Computed values

crystal	method	K/G	speed of sound (longitudinal) [km s⁻¹]	shear wave velocity [km s⁻¹]	average sound speed v_avg [km s⁻¹]	Debye temperature θ_D [K]	minimum phonon thermal conductivity [W m-1 K-1]
α-VO(HPO4)·2H2O	r²SCAN+U+rVV10	1.49	5.29	3.15	3.48	499	1.5